Computed values

When orthorhombic Li2TlPuCl8 (lithium thallium plutonium chloride) in Cmmm is calculated with r2SCAN+rVV10, the density of states effective mass for electrons is 0.47 mₑ, the effective density of states in the conduction band at room temperature is 8.1e+18 cm⁻³, the E(next same-spin CB) − E(lowest CB) is 0.89 eV, the spin splitting between the conduction band edges is 0.07 eV, the hole DOS mass m_dh is 21 mₑ and the valence-band effective DOS at room temperature is 2.5e+21 cm⁻³. When Al3Np(BO3)4 in C2 is calculated with r²SCAN, the density of states effective mass for electrons is 14 mₑ, the effective density of states in the conduction band at room temperature is 1.4e+21 cm⁻³, the E(next same-spin CB) − E(lowest CB) is 0.04 eV, the spin splitting between the conduction band edges is 0.73 eV, the effective mass (holes) is 34 mₑ and the hole DOS mass m_dh is 17 mₑ. We ran r2SCAN+rVV10 on cubic Cs2PaCl6 (cesium protactinium chloride) in Fm-3m and found that its density of states effective mass for electrons is 8.7 mₑ, its effective density of states in the conduction band at room temperature is 6.4e+20 cm⁻³, its E(next same-spin CB) − E(lowest CB) is 0.00 eV, its spin splitting between the conduction band edges is 0.41 eV, its hole DOS mass m_dh is 24 mₑ and its valence-band effective DOS at room temperature is 3e+21 cm⁻³. We ran r2SCAN+rVV10 on triclinic C20H20O6 in P-1 and found that its density of states effective mass for electrons is 4.8 mₑ, its effective density of states in the conduction band at room temperature is 2.6e+20 cm⁻³, its E_CB2 − E_CB1 is 0.11 eV, its effective mass (holes) is 9.7 mₑ, its hole DOS mass m_dh is 10 mₑ and its valence-band effective DOS at room temperature is 8.1e+20 cm⁻³.